## Y$_3$Zn$_4$Si$_4$ (space group Immm), (100) facet, Y$_3$Zn$_4$Si$_4$-terminated, with Y$_3$Zn$_4$Si$_4$ beneath
DFT-r2SCAN results
mean in-plane tensile surface stress: 1.0 N/m

## Sr$_2$V$_3$O$_8$ (space group C2/m), (100) facet, Sr-terminated, with 4 O beneath
r2SCAN+U results
remark: The ionisation energy lies outside the usual range, so it may be wrong
mean in-plane tensile surface stress: -0.2 N/m

## Th$_3$In$_5$ (space group Cmcm), (111) facet, In-terminated, with In and Th beneath
DFT-r2SCAN results
mean in-plane tensile surface stress: 1.3 N/m

## rock-salt MnN, (210) facet, terminated by half a plane of MnN, with MnN beneath
DFT-r2SCAN results
mean in-plane tensile surface stress: 3.4 N/m

## BaVO3Cl (space group Pnma), (001) surface, ending in O over BaO2
DFT-r2SCAN results
mean in-plane tensile surface stress: 0.5 N/m

## B20 PdAl, (100) facet, PdAl-terminated, with PdAl beneath
DFT-r2SCAN results
mean in-plane tensile surface stress: 1.0 N/m

## Cr$_3$Ga (space group Pm-3n), (111) facet, terminated by half a plane of Ga, with 3 Cr beneath
DFT-r2SCAN results
mean in-plane tensile surface stress: 0.8 N/m

## SrPtIn (space group Pnma), (101) surface, ending in SrPt over Sr
DFT-r2SCAN results
mean in-plane tensile surface stress: 0.8 N/m

## CaCu5-type LaNi$_5$, (10-11) facet, terminated by half a plane of Ni, with Ni and LaNi$_2$ beneath
DFT-r2SCAN results
mean in-plane tensile surface stress: 1.4 N/m

## ZrNi$_4$Zn (space group F-43m), (110) facet, terminated by half a plane of Ni, with ZrNi$_2$Zn beneath
DFT-r2SCAN results
mean in-plane tensile surface stress: 2.0 N/m

## ThCr2Si2-type BaZn$_2$As$_2$, (001) facet, terminated by half a plane of Ba, with As beneath
DFT-r2SCAN results
mean in-plane tensile surface stress: -0.6 N/m

## NiAs-type AlAs (space group P63/mmc), (10-10) surface, ending in half a plane of Al over As
DFT-r2SCAN results
mean in-plane tensile surface stress: -1.7 N/m